Calculated properties

Q: What does r2SCAN+D3(BJ) give for Bi2AsP5S12 [Pm] (remark: doubtful: the cell and its end members may not have kept one structure)?
A: The mixing energy relative to BiAs3S6 and BiP3S6 in the P21/m structure is 0.811 meV/atom.